Calculated properties

At the DFT (LDA) level, a neutral Sc-on-Cd antisite in MgSc4CdAl2 in R-3m (32-atom cell, from the pure elements) shows a formation energy of 1.1 eV.